First-principles data

We ran HSE06 on the (11-20) surface of delafossite CuGaO2 [R-3m] (ending in CuGaO2 over CuGaO2, from the bulk band edges) and found that its E_vac − E_CBM is 2.97 eV.
When BaGeO₅Zr (130) [C2/c, No. 15] (terminated by 2 O, with O beneath, from the bulk band edges) is calculated with HSE06, the E_vac − E_CBM is 2.15 eV.
We ran HSE06 on LiS₂Sb (41̄3̄2) [R3̄, No. 148] (terminated by a half layer of Li₆Sb₆S₁₀, with S beneath, from the bulk band edges) and found that its E_vac − E_CBM is 4.28 eV.
We ran r2SCAN on Bi₂O₇Te₂ (010) [C2/m, No. 12] (Bi-terminated, with 2 O beneath, from the bulk band edges) and found that its E_vac − E_CBM is 2.32 eV.